Computed values

1. Cu7LuO12 [Im-3, cubic]: MACE-MPA-0 (machine-learned potential) (remark: without LO-TO splitting) top optical phonon 528 cm⁻¹
2. ZnRu3Nb8 [P4/mmm, tetragonal]: r2SCAN (remark: without LO-TO splitting) top optical phonon 258 cm⁻¹
3. Pt2NiPbO6 [Cmmm, orthorhombic]: MACE-MPA-0 (machine-learned potential) (remark: without LO-TO splitting) top optical phonon 632 cm⁻¹
4. TaTiGe [P4/nmm, tetragonal]: PET-OMat-S (machine-learned potential) (remark: without LO-TO splitting) top optical phonon 260 cm⁻¹